Simulation summary

With transition-state theory on r2SCAN+rVV10, we obtain for the reaction Ge-H* + aniline → Ge-NHPh* + H2 on H-terminated Ge(100)-(2×1), one H per surface dimer atom (1.28 nm² cell, gas at 10 Pa) (remark: this method missed its lab check on sticking probabilities; a lower path may exist; with estimated vibrations) an Arrhenius Ea of the reaction from the adsorbed state at 250 °C of 1.94 eV, a log10 of the forward prefactor in s⁻¹ at 250 °C, with the adsorbed state as the initial state of 11.4, a log10(k/s⁻¹) from the adsorbed state at 250 °C of -7.3, a log10(k_rev/s⁻¹) at 250 °C of -2.9 and a log10 of the reaction probability at 250 °C of -20.7.
With transition-state theory on ωB97M-V//r2SCAN+rVV10, we obtain for the reaction Ru(C6H6)(chd·H)* + H2 → RuH(C6H6)* + chd·H2 on a-HfO₂ (6.7 OH/nm²) bearing O-Ru(C₆H₆)(chd·H)* formed by O-H* + Ru(C₆H₆)(chd) → O-Ru(C₆H₆)(chd·H)* (1.19 nm² cell, gas at 10 Pa) (remark: not checked against measurements; a lower path may exist; one patch of a glass that a learned potential made; other bonds change too) an Arrhenius Ea of the reaction from the adsorbed state at 250 °C of 0.69 eV, a log10(k/s⁻¹) from the adsorbed state at 250 °C of 4.4, a log10(k_rev/s⁻¹) at 250 °C of 9.9 and a log10 of the reaction probability at 250 °C of -7.9.